First-principles data

wurtzite gallium mononitride (space group P63mc), nearest-neighbor Fe_Ga–As_N pair, charge 0, spin 5/2, about C3v symmetry, nucleus: Ga with 4 N at 1.94 to 1.96 Å, 3.22 Å from the atom with the most spin, mean of 6 alike
functional: DD-PBE0 on HSE06 geometries
nuclear quadrupole coupling constant (NQCC) of gallium-69: 5.40 MHz
spin-up minus spin-down electron count in the atom's Voronoi cell: 0.009 electrons

beta-gallium sesquioxide, nearest-neighbor Sn_Ga–Be_Ga pair, charge +1, spin 1/2, on the Ga site with 4 O at a mean 1.84 Å and the Ga site with 6 O at a mean 2.00 Å, about Cs symmetry, nucleus: Ga with 6 O at 1.92 to 2.10 Å, 2.1 Å from the atom with the most spin, mean of 2 alike
functional: DD-PBE0 on HSE06 geometries
nuclear quadrupole coupling constant (NQCC) of gallium-69: 20.9 MHz
spin-up minus spin-down electron count in the atom's Voronoi cell: -0.006 electrons